Simulation summary

Nb2Si (I4/mcm), on the lattice of Mo2Si
functional: r2SCAN meta-GGA
phonon-limited resistivity at 300 K: 31.7 μΩ cm

tetragonal Ag2CuZn (#99), lattice parameters set to Ir2CuZn values
functional: DFT (PBEsol)
phonon-limited resistivity at 300 K: 2.9 μΩ cm

tetragonal RhPdZnGa (#99)
functional: r2SCAN meta-GGA
phonon-limited resistivity at 300 K: 9.0 μΩ cm

rhombohedral HfNiSi4 (#166), lattice parameters set to TiNiSi4 values
functional: DFT (PBEsol)
phonon-limited resistivity at 300 K: 28.3 μΩ cm

tetragonal HfNb2Mo3 (#123)
functional: DFT (PBEsol)
phonon-limited resistivity at 300 K: 11.1 μΩ cm

monoclinic AgTe2S (#8)
functional: DFT (PBEsol)
remark: doubtful
phonon-limited resistivity at 300 K: 93.1 μΩ cm

TiVGe (Pmmn)
functional: DFT (PBEsol)
phonon-limited resistivity at 300 K: 18.5 μΩ cm

cubic SrMg (#221)
functional: r2SCAN meta-GGA
phonon-limited resistivity at 300 K: 18.3 μΩ cm

tetragonal SrRh2Sn2 (#139)
functional: r2SCAN meta-GGA
phonon-limited resistivity at 300 K: 17.7 μΩ cm

LaYSiSe (R3m), on the lattice of LaYGeSe
functional: r2SCAN meta-GGA
remark: doubtful
phonon-limited resistivity at 300 K: 63.0 μΩ cm

tetragonal Sr2RuAuSi2 (#115)
functional: DFT (PBEsol)
phonon-limited resistivity at 300 K: 30.5 μΩ cm

orthorhombic LaAuZn2Si (#44), lattice parameters set to LaAuZn2Ge values
functional: r2SCAN meta-GGA
phonon-limited resistivity at 300 K: 22.3 μΩ cm